Computed values

r2SCAN run on fcc Cu(110) after random deposition of 7.4 N atoms per nm² and a subsequent anneal, mean of 2 samples, 108 Å² surface cell (remark: not checked against measurements) finished: fraction of reflected electrons with conserved in-plane wavevector = 0.23, probability of electron reflection into another band = 0.00
r2SCAN run on bcc Mo(211) roughened by a half-monolayer strip of its own atoms between two straight steps, steps about 13.4 Å apart, 73 Å² surface cell (remark: not checked against measurements) finished: fraction of reflected electrons with conserved in-plane wavevector = 0.57, probability of electron reflection into another band = 0.22
r2SCAN run on one hydrogen atom per cell adsorbed on CsCl-type RuSi(110), 96 Å² surface cell (remark: not checked against measurements; a wider cell would probably scatter more) finished: fraction of reflected electrons with conserved in-plane wavevector = 0.97, probability of electron reflection into another band = 0.14
r2SCAN run on hcp Ru(11-20) with 3.8 Cl atoms per nm², deposited at random and annealed, mean of 2 samples, 80 Å² surface cell (remark: not checked against measurements; the samples are probably one ordered structure) finished: fraction of reflected electrons with conserved in-plane wavevector = 0.67, probability of electron reflection into another band = 0.49
r2SCAN run on S/Rh(100) (fcc) with one S adatom per cell, 116 Å² surface cell (remark: not checked against measurements) finished: fraction of reflected electrons with conserved in-plane wavevector = 0.75, probability of electron reflection into another band = 0.32
r2SCAN run on Al-terminated CsCl-type NiAl(111) with one adsorbed C atom per cell, 128 Å² surface cell (remark: not checked against measurements) finished: fraction of reflected electrons with conserved in-plane wavevector = 0.53, probability of electron reflection into another band = 0.13
r2SCAN run on CsCl-structure RuAl(100) (Al-terminated) with one C_ads per cell, 142 Å² surface cell (remark: not checked against measurements; a wider cell would probably scatter more) finished: fraction of reflected electrons with conserved in-plane wavevector = 0.73, probability of electron reflection into another band = 0.14
r2SCAN run on bcc W(100) with 8.1 C atoms per nm², deposited at random and annealed, mean of 2 samples, 161 Å² surface cell (remark: not checked against measurements; the bare face reconstructs in this cell) finished: fraction of reflected electrons with conserved in-plane wavevector = 0.41, probability of electron reflection into another band = 0.39